Simulation summary

1. V_O + Cl near the interface of o-Hf$_{0.5}$Zr$_{0.5}$O$_2$(100) on amorphous Al$_2$O$_3$, 0.7 Å from interface 1 on the amorphous Al$_2$O$_3$ side: HSE (remark: one site in one model; a lower structure may be missing; not checked against measurements) binding energy (positive if bound) relative to a free Cl atom (Fermi level at the VBM of orthorhombic Hf0.5Zr0.5O2) -1.52 eV, binding energy (positive if bound) relative to a free Cl atom (Fermi level at mid-gap of orthorhombic Hf0.5Zr0.5O2) 1.27 eV
2. F-terminated amorphous Al$_2$O$_3$ (7.2 F nm⁻²), surface Al atom (bonded to F and 4 O, and to O of the adsorbate; 1.8 Å below the adsorbate-free surface's top heavy atom) beside intact adsorbed W(CO)6, adsorbed at an areal density of 0.90/nm²: HSE06 ΔSCF on r2SCAN+rVV10 geometries (remark: its lab check passed, but had no case like this; one small patch, and a learned potential made the glass; the surface is metastable, as it has a lower form) core-level Al 2p3/2 binding-energy shift (relative to the substrate's own line) 0.73 eV
3. amorphous In-Ga-Zn oxide (In:Ga:Zn = 2:3:1), O atom (bonded to 1 In and 2 Ga; 3.71 Å from the defect) at an O vacancy (charge +2; the missing O was bonded to 1 In and 2 Ga; nearest metals In at 2.0 Å, Ga at 2.3 Å, Ga at 2.5 Å, Ga at 3.5 Å and Ga at 3.7 Å): LAK on r2SCAN geometries (remark: such values missed their lab check; a learned potential made the glass; includes a lasting rearrangement of the glass) quadrupole coupling C_Q of ¹⁷O 4.79 MHz
4. diffusion of the pair of substitutional Si and a vacancy on Cu sites along the Σ5 (310)[001] symmetric tilt grain boundary in θ-CuAl2: GGA-PBEsol (remark: not checked against measurements; the defect's lowest form includes an antisite, and might come apart) segregation energy from the same defect in bulk CuAl2 (negative if bound) -0.37 eV
5. cubic Y2O3 (Ia-3), Al on Y's site next to N on O's site, charge 0, spin 1/2, on the Y site with 6 O at a mean 2.28 Å, about C1 symmetry, nucleus: Y with 5 O at 2.17 to 2.36 Å and 1 N at 2.56 Å, 2.56 Å from the atom with the most spin: r2SCAN on HSE06 geometries net spin on the atom (in its Voronoi cell) 0.021 electrons
6. ZB indium monophosphide, defect pair of beryllium replacing indium and a phosphorus monovacancy (BeIn–VP), charge 0, atom: P with 1 Be at 2.14 Å and 3 In at 2.57 to 2.58 Å, 2.1 Å from the defect: r²SCAN (remark: the vacancy's electrons may be shared out unevenly) Bader charge of P (ground state) -1.16 e, change in the Bader charge of P (from the perfect crystal) -0.34 e
7. van der Waals heterostructure of monolayer ZrSe$_2$ on polar monolayer Al$_2$Se$_3$ (α-In$_2$Se$_3$ structure), (1×1)/(1×1) cell, lattice mismatch taken up by the polar layer, its dipole and fourfold-coordinated side facing ZrSe$_2$: rev-vdW-DF2 (remark: not checked against measurements; rough, as the gap is nearly or fully closed) valence band offset (ZrSe2's edge minus the polar layer's) -0.410 eV, valence band edge of ZrSe2 relative to the vacuum below the polar layer -7.048 eV, conduction band offset (ZrSe2's edge minus the polar layer's) -1.706 eV, conduction band edge of ZrSe2 relative to the vacuum below the polar layer -6.642 eV
8. hydroxylated monoclinic HfO$_2$($\bar{1}$11) surface (2.3 terminal OH/nm², 2.3 bridging OH/nm²), C atom (in C5H5Hf; bonded to H, 2 C and Hf; one of 5 alike) of the adsorbed product of the step O-H* + (O)2Hf(C5H5)(NMe2)* → (O)3Hf(C5H5)* + HNMe2 (earlier: HfCp(NMe2)3 binds at O-H and loses NMe2 as HNMe2, then the grafted group loses NMe2 as HNMe2 to another O-H), adsorbed at an areal density of 0.76/nm²: r2SCAN ΔSCF on r2SCAN+rVV10 geometries (remark: not checked against measurements; the product may have lower forms) core-level C 1s binding-energy shift (relative to C bonded to H, 2 C and Hf in gaseous HfCp(NMe2)3) 0.16 eV
9. acid hydrolysis of the Si–N bond in the silicon nitride cluster model SiF$_3$-N(SiH$_3$)$_2$ by H$_3$O⁺ in aqueous solution, 2 additional explicit water molecules, 1 M etchant, associative mechanism: ωB97M-V/SMD//B3LYP-D4 (remark: this method missed its lab check) electronic energy of the third intermediate relative to the separated reactants (adduct) -40.1 kJ/mol, electronic energy of the fourth transition state relative to the separated reactants (Si-N breaks) -21.3 kJ/mol, electronic energy of the product complex relative to the separated reactants -59.3 kJ/mol
10. amorphous In-Zn-O with In:Zn = 1:3, O atom (bonded to 1 In and 3 Zn at 1.93 to 2.18 Å), pristine structure from quench run 7: r2SCAN with semicore states (remark: such values missed their lab check; a learned potential made the glass) quadrupole coupling C_Q of ¹⁷O -1.43 MHz
11. α-cristobalite SiO$_2$(101) surface with 4.9 single silanol groups per nm², loss peak (mostly the O-H stretch of weakly hydrogen-bonded OH bonded to Si; the higher in wavenumber of 2 such) in the infrared difference spectrum (after less before, reacting groups only, field normal to the surface, 20 cm-1 line width) of the step O-H* + Hf(MeCp)2Me(OMe) → O-Hf(MeCp)2Me* + MeOH, supercell cross-section 1.6 nm²: r2SCAN+rVV10 (remark: such values missed their lab check in r2SCAN+rVV10; the product may have lower forms) harmonic wavenumber 3772 cm-1
12. a-In–Ga–Zn–O with cation ratio In:Ga:Zn = 1:1:4, O atom (neighbours Zn at 1.99 Å (which has 4 O), Zn at 2.07 Å (3 O), In at 2.11 Å (5 O), In at 2.22 Å (6 O); 3.22 Å from the defect) at an O vacancy (charge 0; the missing O was bonded to 4 Zn; nearest metals Zn at 1.6 Å, Zn at 1.7 Å, Zn at 1.8 Å, Zn at 1.8 Å and Ga at 3.5 Å), 1 eV smearing, energy calibration from the experimental ZnO peak position: r2SCAN with a full core hole (remark: such values missed their lab check; a learned potential made the glass) onset of the O K-edge absorption (where the cross-section reaches 0.25 Mb) 531.73 eV, centroid of the O K-edge absorption (over 528 to 548 eV) 538.51 eV, peak energy of the O K-edge absorption (1st of 3 peaks) 533.1 eV, peak energy of the O K-edge absorption (2nd of 3 peaks) 540.4 eV, peak energy of the O K-edge absorption (3rd of 3 peaks) 542.8 eV